a learned potential (on structures that it relaxed and DFT didn't) predicts that Li3Cd28VSe32 (P-42m) (ion: Ag, by: interstitial, directions: 1) has a migration barrier for interstitial Ag along the easiest path, by a learned potential of 0.39 eV.